{"compound": "Al2ScN3", "space_group": "P3m1", "system": "+4.5% uniaxial strain along [1-100]", "method": "DFT (PBEsol)", "lattice constant a [Å]": 3.339, "lattice constant c [Å]": 15.08, "density [g/cm³]": 3.300, "mean distance to the nearest neighbour [Å]": 1.924, "shortest distance from N to its first shell of neighbours [Å]": 1.885, "longest distance from N to its first shell of neighbours [Å]": 2.148}
{"compound": "HfO2", "space_group": "No. 152", "method": "DFT-LDA", "lowest optical phonon at the zone centre (negative if imaginary) [cm⁻¹]": 23.08, "mean electronic relative permittivity": 2.713, "long-wavelength refractive index (mean over directions)": 1.647, "birefringence (extraordinary less ordinary index)": 0.022, "observed": "HfO2 (phase not stated): electronic permittivity 4 (from refractive index squared), refractive index 1.95 (infrared)"}
{"compound": "Si5C", "space_group": "I-4m2", "method": "GFN1-xTB (tight binding)", "density of states within about 0.2 eV of the Fermi level [states/eV per atom]": 0.064}
{"compound": "GeNiPtSi", "space_group": "No. 4", "method": "WC", "density of states at the Fermi level [states/eV per atom]": 0.384}
{"compound": "InGa3N4", "space_group": "Pm", "method": "PET-MAD-S 1.6 (machine-learned potential)", "formation energy [eV/atom]": -0.5}
{"compound": "ordered Hf0.5Zr0.5N", "space_group": "No. 12", "method": "PET-OMat-S (machine-learned potential)", "lowest optical phonon at the zone centre (negative if imaginary) [cm⁻¹]": 108.6}
{"compound": "O6PbSnSr2", "space_group": "No. 87", "system": "at a pressure of 6 GPa", "method": "PBE+D3", "electron effective mass [m_e]": 0.27}
{"compound": "Sr2MgWO6", "space_group": "Fm-3m", "system": "+1.2% biaxial strain in the (001) plane", "method": "HSE06@PBE", "calculated band gap [eV]": 4.6, "observed": "unstrained Sr2MgWO6 (I4/m): optical gap 3.6 eV (onset of absorption, approximate)"}
{"compound": "ordered BaZr0.5Hf0.5O3", "space_group": "No. 225", "system": "lattice fixed to that of Ba2ZrTiO6", "method": "HSEsol", "calculated smallest direct gap [eV]": 5.030}
{"compound": "cubic SrZrO3", "space_group": "Pm-3m", "method": "DFT (PBEsol)", "remark": "doubtful", "mean distance to the nearest neighbour [Å]": 2.235, "mean distance from the Zr site to its 6 nearest neighbours [Å]": 2.064}
{"compound": "AlBiFe2O6", "space_group": "No. 146", "system": "at a pressure of 3 GPa", "method": "DFT (PBE)", "magnetic moment [μB/atom]": 0.0}
{"compound": "ZrSi", "space_group": "Cmmm", "system": "on the lattice of TiSi", "method": "DFT (PBE)", "bulk modulus [GPa]": 251}
{"compound": "ordered Cd0.5Hg0.5WO4", "space_group": "No. 3", "method": "DFT (PBE)", "volume [Å³/atom]": 13}
{"compound": "Cl12K4ScTa", "space_group": "No. 166", "method": "PET-MAD-S 1.6 (machine-learned potential)", "formation energy [eV/atom]": -2.1}
{"compound": "C2SbV", "system": "2D form", "method": "HSE06 hybrid DFT", "remark": "doubtful", "ionization potential [eV]": 6.3}
{"compound": "AsBaCeNaO6", "space_group": "No. 216", "system": "-4.5% biaxial strain in (001), no Poisson relaxation", "method": "DFT (PBEsol)", "energy relative to the unstrained cell [meV/atom]": 75.63, "mean in-plane stress, positive in tension [GPa]": -22.12}